First-principles data

OFR2 predicts that C₆H₈N₂O₂ [P2₁/c] (P = 4 GPa) has an orientationally averaged effective hole mass (harmonic average) of 2.043 m0.

PBEsol gives PbZrSn2O7 [P21/m] an orientationally averaged effective hole mass (harmonic average) of 1.851 m0.